* ruthenium metal (Ru) (space group P63/mmc), N-P pair (interstitial N and P on Ru's site), 96-site supercell, 2.48 Å apart, sharing no host neighbours, N beside 5 Ru: DFT (r2SCAN) displacement of P from the ideal lattice site 0.56 Å